With HSE06, we obtain for Ba6ScCr(BO3)6 (space group R-3, rhombohedral) (remark: the magnetic order is undecided) a site magnetic moment (max.) of 2.47 Bohr magnetons, a volume magnetization μ_0M of 0.08 T and a magnetic energy difference ΔE = E_other − E_FM (lowest-energy other order) of 0.0 meV per magnetic atom.